When monoclinic Al<sub>22</sub>Mg<sub>7</sub>O<sub>40</sub> [Cm] is calculated with r²SCAN, the E<sub>form</sub> is -3.23 eV/atom.
We ran r²SCAN on the (114) facet of tetragonal Cu<sub>2</sub>Pd<sub>2</sub>Mn<sub>4</sub>N [I4/mmm] and found that its WF is 4.64 eV.
When trigonal Al<sub>3</sub>C<sub>2</sub> [P-3m1] is calculated with r²SCAN, the V/N is 12.1 Å3/atom.
When Ni2Pd2Au [P4/mmm] is calculated with r²SCAN (remark: the magnetic order is undecided), the net spin moment is 0.41 Bohr magnetons per atom.